Computed values

According to r2SCAN+rVV10, a single Rh adatom at a B-type step on Rh(111) with 50% Sn in the edge row, at every other site (remark: this method missed its lab check on metal adatoms; the adatom is metastable, as it's lower once it enters or rearranges the surface; the slab's magnetism may be an artefact; the added element's arrangement is assumed) has an adsorption energy at the step foot, relative to the free atom (negative = bound) of -5.028 eV.
According to DFT (PBEsol), a single Ru adatom at a type-A step edge (square microfacet) of Ru(0001) with every third edge atom replaced by In (remark: the same calculation in r2SCAN+rVV10 missed its lab check on metal adatoms; the adatom is metastable, as it's lower once it enters or rearranges the surface; the added element's arrangement is assumed) has an adsorption energy at the step foot, relative to the free atom (negative = bound) of -7.403 eV.
At the DFT (PBEsol) level, an isolated Ir adatom at an Bi-alloyed A-type step edge on Ir(111) (Bi in alternate edge sites) (remark: the same calculation in r2SCAN+rVV10 missed its lab check on metal adatoms; the adatom is metastable, as it's lower once it enters or rearranges the surface; the added element's arrangement is assumed) shows an adsorption energy at the step foot, relative to the free atom (negative = bound) of -7.297 eV.
At the DFT (PBEsol) level, Al adatom at a close-packed Cu(100) step (remark: the same calculation in r2SCAN+rVV10 missed its lab check on metal adatoms) shows an adsorption energy at the step foot, relative to the free atom (negative = bound) of -4.293 eV.